## C-doped InAs (F-43m, 6.25% of As sites substituted, 1.1×10²¹ cm⁻³), non-SOC calculation, ordered array of charge-neutral dopants, undoped r2SCAN+rVV10 cell parameters
TASK on r²SCAN geometries results
remark: not checked against measurements
Fermi velocity relative to that of the undoped band, corrected for supercell zone folding: 0.95
retained spectral weight (unfolded band, Fermi surface): 96 %
carbon admixture in the band at the Fermi energy: 3.5 %
fraction of the band on the replaced host atom prior to doping, at the Fermi surface: 4.6 %

## Al(CH3)2Cl* on Al/Ni-terminated NiAl(110) precovered with 8.5 CO/nm², periodic surface cell of 0.94 square nanometres
r²SCAN+rVV10//rev-vdW-DF2 results
remark: the same calculation in rev-vdW-DF2 missed its lab check on clean surfaces
adsorption energy (negative values indicate binding): -0.67 eV

## Ru(0001) surface reaction Ru(acac)3* + O* → Ru(CH3C(O)CHC(CH2)O)(acac)2* + OH*, acac: acetylacetonate
harmonic transition-state theory on r²SCAN+rVV10//rev-vdW-DF2 results
remark: the same calculation in rev-vdW-DF2 missed its lab check on barriers; close to its periodic image, so may depend on the cell's size; the barrier may be too low, as DFT didn't follow the whole path
log10 of the reverse rate constant in s⁻¹ at 300 °C, per site at unit coverages: -10.4

## CuAuSn (I4/mmm, #139)
PBEsol + Boltzmann transport results
remark: the same calculation in r2SCAN missed its lab check
ρ_ph along the a axis at 673 K: 20.0 μΩ·cm
c-axis phonon-limited resistivity at 673 K: 34.0 μΩ·cm
ρ_ph,avg at 673 K (average over directions): 23.2 μΩ·cm